Computed values

Crystal	Symmetry	Functional	Stiffness matrix element C44 [GPa]	ν_VRH	Longitudinal wave velocity of the polycrystalline aggregate [km s⁻¹]	Transverse acoustic velocity vT in polycrystalline form [km s⁻¹]	Debye temperature from elastic wave velocities [K]
ordered TiTa0.5Nb1.5	P3m1, no. 156	MACE-MPA-0 (machine-learned potential)	29.76	0.411	4.571	1.775	229.1